Computed values

When KNa2TlBr2Cl2 in P2/m is calculated with HSE03, the volume is 30.0 Å³/atom. When IrLiRb₂I₅Br in Cm is calculated with r²SCAN, the electron effective mass is 0.90 m_e. We ran r²SCAN on C₇Si in R3m and found that its density is 3.421 g/cm³, its mean distance to the nearest neighbour is 1.568 Å, its lattice constant a is 2.671 Å, its lattice constant c is 26.45 Å and its mean distance from the C site to its 4 nearest neighbours is 1.626 Å. When Pd₂Ta in Cmcm ((001) in-plane biaxial strain of -0.8%) is calculated with DFT-LDA, the density of states within about 0.2 eV of the Fermi level is 0.527 states/eV per atom, the energy relative to the unstrained cell is 2.923 meV/atom and the mean in-plane stress, positive in tension is -3.457 GPa. We ran r²SCAN on CoIrRuNb in Pmmm (remark: without LO-TO splitting) and found that its highest zone-center phonon is 207 cm-1. We ran r²SCAN on Sr₄O₃F₂ in C2/m (remark: without LO-TO splitting) and found that its highest zone-center phonon is 413 cm-1. When Zr₃Ca₂O₈ in C2/m is calculated with HSE, the calculated band gap is 5.46 eV. When ScSr₂SbO₆ in C2/m is calculated with MACE-MPA-0 (machine-learned potential), the volume is 13.4 Å³/atom. We ran revTPSS on SrCs₂H₄ in I4/mmm and found that its calculated smallest direct gap is 3.320 eV. We ran r²SCAN on TaNi2Al in P4/mmm (remark: doubtful) and found that its mean Fermi velocity is 4.390 10⁵ m/s. When Zr₃HfP₂ in I4mm is calculated with MACE-MPA-0 (machine-learned potential), the bulk modulus is 177 GPa. When bromellite (BeO) is calculated with GGA-PBEsol, the lattice constant a is 2.696 Å, the lattice constant c is 4.378 Å, the density is 3.014 g/cm³, the mean distance to the nearest neighbour is 1.646 Å and the mean distance from O to its 4 nearest neighbours is 1.648 Å. When it is measured, a = 2.698, c = 4.377 Å (alpha, 298 K) and the density is 3000 kg/m³ (300 K).